crystal & symmetry & system & method & remark & ΔE relative to the C2 configuration [meV/atom] \\
\hline
Cu2ZnSnS2Se2 & P1 & P1 order with 50% unlike pairs & MS-B86bl & doubtful: it includes the strain energy of another functional's geometry & 4.329 \\
orthorhombic ZnCd3Te2Se2 & Fmm2, #42 & 67% unlike-species pairs, P1 ordering & PET-OMAD-S (machine-learned potential) & - & 6.080 \\
orthorhombic Al4Cu2WNb & C222, #21 & P-4m2 site ordering & r2SCAN+SOC & doubtful: it includes the strain energy of another functional's geometry & 6.401 \\
GaAlBAs2P & P1 & P1 order with 50% unlike pairs & PET-OMat-S+D3(BJ) (machine-learned potential) & - & -0.886 \\
triclinic Cd2Zn2HgSTe4 & P1, #1 & 67% unlike-species pairs, P1 ordering & r²SCAN & - & -0.671 \\
monoclinic Cd2Mg2TeSe3 & Pm, #6 & - & revM06 & doubtful: it includes the strain energy of another functional's geometry & 2.122 \\
tetragonal SnPbLi2S2Se2 & P-421m, #113 & - & r2SCAN+rVV10 & doubtful: it includes the strain energy of another functional's geometry & -0.814 \\
rhombohedral ScYN2 & R-3m, #166 & - & PET-MAD-S 1.6 (machine-learned potential) & - & -6.238 \\
triclinic AlKSeS & P-1, #2 & 71% unlike-species pairs, P-1 ordering & HSE & - & -0.940 \\
Be2Ge2PSbAs2 & P1 & P1 order with 67% unlike pairs & r²SCAN & doubtful: a label or description may not fit the structure that was computed & 0.010 \\
Cd2Si2PAs3 & C2 & P1 order with 67% unlike pairs & HSE & doubtful: it includes the strain energy of another functional's geometry & -0.006 \\
orthorhombic Ga2Cu2SeTe3 & Fmm2, #42 & - & GGA-PBEsol & doubtful: it relaxed to a cell whose proportions differ from the given one's by over 8% & 7.169 \\
monoclinic Ti2HfSi3 & C2/c, #15 & - & MS-PBEl & doubtful: it includes the strain energy of another functional's geometry & 0.710 \\
monoclinic AlCoCl6 & C2/m, #12 & - & HSE & doubtful: it includes the strain energy of another functional's geometry & -0.183 \\
monoclinic Mg2Ge2P3As & Pm, #6 & 58% unlike-species pairs, P1 ordering & r²SCAN & - & 80.37 \\
As2SO2 & P1 & P1 order with 56% unlike pairs & PBEsol+D3(BJ) & doubtful: it includes the strain energy of another functional's geometry & -15.79 \\
monoclinic ordered Zr0.5Ti0.5N & C2/m, #12 & - & HSE & doubtful: it includes the strain energy of another functional's geometry & -12.07 \\
MgLi2SiS2Se2 & Pm & Pm order with 50% unlike pairs & DFT-LDA & doubtful: it includes the strain energy of another functional's geometry & 5.736 \\
Be2Si2P3As & Fmm2 & P1 order with 67% unlike pairs & r2SCAN+rVV10 & doubtful: it includes the strain energy of another functional's geometry & 7.898 \\
Zn2Si2PSb2As & P1 & P1 order with 67% unlike pairs & HSE12 & doubtful: it includes the strain energy of another functional's geometry & -25.04 \\
monoclinic Ru3FeCa2Si2P2 & Cm, #8 & - & mBEEF & doubtful: it includes the strain energy of another functional's geometry & -2.165 \\
triclinic Ga2Ag2STe3 & P1, #1 & 67% unlike-species pairs, P1 ordering & r²SCAN & - & 0.003 \\
triclinic B5P2AsSb2 & P1, #1 & 44% unlike-species pairs, P1 ordering & LAK & doubtful: it includes the strain energy of another functional's geometry & 6.918 \\
triclinic LuY3S4Te2 & P1, #1 & Cm site ordering & GGA-PBEsol & - & 0.297 \\
orthorhombic Sn2NbTaZrHf & Aem2, #39 & - & rev-vdW-DF2 & doubtful: it includes the strain energy of another functional's geometry & 0.405 \\
monoclinic WMoSrS6 & C2/m, #12 & - & WC & doubtful: it includes the strain energy of another functional's geometry & 1.999 \\
triclinic Al2Ag2STe3 & P1, #1 & 42% unlike-species pairs, P1 ordering & DFT-LDA & doubtful: it includes the strain energy of another functional's geometry & 7.955 \\
La2PdAuAg4 & P1 & P1 order with 67% unlike pairs & HSE & doubtful: it includes the strain energy of another functional's geometry & 1.454 \\
SrAu2GeS2Se2 & P21212 & P21212 order with 54% unlike pairs & HSE & doubtful: the cells may differ in a second way, such as a distortion that only some of them made, so their differences needn't come from the stated change & -2.374 \\
orthorhombic Cd2Zn2S2SeTe & Ama2, #40 & - & PBE0 & doubtful: it includes the strain energy of another functional's geometry & 16.28 \\
orthorhombic PbSnZn2As2Sb2 & Fmm2, #42 & - & PET-OMAD-S (machine-learned potential) & - & 2.656 \\
monoclinic Sc3Y3C2 & C2/m, #12 & 61% unlike-species pairs, C2/m ordering & rev-vdW-DF2 & doubtful: it includes the strain energy of another functional's geometry & -7.034 \\